* pyroxene CaCoGe2O6, 600 K: r²SCAN+U cubic-to-harmonic force ratio in percent at classical thermal displacements 22, percentage contribution of four-phonon processes to the scattering of heat-carrying phonons 13, coherence contribution to lattice thermal conductivity in percent 25
* Sr3Sc2MoO9 (C2/m, no. 12): r²SCAN mean atomic volume 13.0 Å³/atom
* InOBr (Pmmn), electrons: HSE06 with spin–orbit coupling Seebeck coefficient α for a doping density of 1e+18/cm³ at 900 K -476 μV/K, Seebeck coefficient α for a doping density of 1e+19/cm³ at 900 K -282 μV/K, Seebeck coefficient α for a doping density of 1e+20/cm³ at 900 K -114 μV/K
* leiteite ZnAs2O4, hole-type charge carriers: HSE06 with spin–orbit coupling Seebeck coefficient α for a doping density of 1e+18/cm³ at 900 K 819 μV/K, Seebeck coefficient α for a doping density of 1e+19/cm³ at 900 K 620 μV/K, Seebeck coefficient α for a doping density of 1e+20/cm³ at 900 K 422 μV/K, Seebeck coefficient α for a doping density of 1e+21/cm³ at 900 K 227 μV/K
* 14H-SiC (P3m1), at 600 K: r²SCAN median mean free path of heat carriers 110 nm, median group velocity vg of the heat carriers 6.7 km/s, median τph (heat carriers) 17 ps
* Ag4Au4In (I4/mmm, no. 139): r²SCAN one-dimensional rms displacement of Ag atoms at 298 K 0.107 Å, one-dimensional rms displacement of Au atoms at 298 K 0.108 Å, one-dimensional rms displacement of In atoms at 298 K 0.105 Å
* HoP5 (P2_1/m, no. 11), hole-type charge carriers: r²SCAN with spin–orbit coupling (remark: The undoped crystal's own electrons and holes change the coefficient by 10 μV/K or more up to 10¹⁹ per cm³ at 600 K and up to 10²⁰ at 900 K, and the second set's often at heavier doping and lower temperature too. Those values, of which some even have their sign reversed, hang on the gap, and on giving electrons and holes the same relaxation time. r2SCAN usually makes a gap too narrow. In the DFT code and without spin-orbit coupling, HSE06 gives these bands a gap of 0.67 eV) Seebeck coefficient α for a doping density of 1e+18/cm³ at 600 K -33 μV/K, Seebeck coefficient α for a doping density of 1e+19/cm³ at 600 K 292 μV/K, Seebeck coefficient α for a doping density of 1e+20/cm³ at 600 K 198 μV/K, Seebeck coefficient α for a doping density of 1e+21/cm³ at 600 K 92 μV/K
* Bi2CuScS5 (Cmc2_1, no. 36), hole-type charge carriers: r²SCAN with spin–orbit coupling (remark: The undoped crystal's own electrons and holes change the coefficient by 10 μV/K or more up to 10¹⁸ per cm³ at 600 K and up to 10¹⁹ at 900 K, and the second set's often at heavier doping and lower temperature too. Those values, of which some even have their sign reversed, hang on the gap, and on giving electrons and holes the same relaxation time. r2SCAN usually makes a gap too narrow. HSE06 gives these bands a gap of 1.32 eV) Seebeck coefficient α for a doping density of 1e+18/cm³ at room temperature 566 μV/K, Seebeck coefficient α for a doping density of 1e+19/cm³ at room temperature 368 μV/K, Seebeck coefficient α for a doping density of 1e+20/cm³ at room temperature 174 μV/K, Seebeck coefficient α for a doping density of 1e+21/cm³ at room temperature 37 μV/K